Simulation summary

crystal & space group & functional & result \\
\hline
CsBiO$_{2}$ & C2/c & DFT-PBE & magnetic moment 0.00 μB/atom \\
MnHfO$_{3}$ & R$\bar{3}$ & r2SCAN+U & magnetic moment 0.00 μB/atom \\
NaBeP & Pnma & DD-r2SCANH & calculated band gap 2.54 eV \\
PaCoGe & Pnma & DFT-r2SCAN & density 10.95 g/cm³; energy above competing phases -80 meV/atom; cohesive energy 5.55 eV/atom \\
Al$_{3}$PSe$_{3}$ & Pm & DFT-r2SCAN & volume 23.5 Å³/atom \\
FeNi3H & Pm-3m & DFT-r2SCAN & magnetic moment 0.98 μB/atom \\
Ni$_{6}$Fe$_{3}$Si$_{3}$O$_{16}$ & Cm & DFT-r2SCAN & formation energy -1.87 eV/atom \\
Cs2AgInBr6 & I-42m & HSEsol & formation energy -1.24 eV/atom \\
Y2O2(CN2) & P63/mmc & DFT-PBE & magnetic moment 0.00 μB/atom \\
BiCrTeO$_{6}$ & P$\bar{3}$1c & DFT-PBE & largest atomic moment 2.27 μB; magnetisation 0.00 T; lead of parallel spins over the best other order -26 meV per magnetic atom \\
Fe2Sb2O7 & Fd-3m & r2SCAN+U & volume 11.7 Å³/atom \\
Ta$_{4}$WOsB$_{4}$ & P4/m & DFT-PBE & formation energy -0.65 eV/atom \\
CsRbCl & R3m & r2SCAN+rVV10 & density 2.46 g/cm³; cohesive energy 2.45 eV/atom; states at Fermi level 0.33 per eV per atom \\
CsLaS2 & R3m & r2SCAN+rVV10 & volume 32.4 Å³/atom \\
Co1 Fe1 K2 Te3 & Cm, no. 8 & DFT-r2SCAN & density 4.44 g/cm³; energy above competing phases 106 meV/atom; cohesive energy 3.13 eV/atom \\
AgTaXe2I6 & Fm-3m & DFT-HSE06 & magnetic moment 0.00 μB/atom \\